Computed values

| crystal | symmetry | case | functional | volume [Å³/atom] |
|---|---|---|---|---|
| Rb$_{2}$PdF$_{5}$ | P4/mmm | (100) plane strained biaxially by +2.4% | r2SCAN+SOC | 20.0 |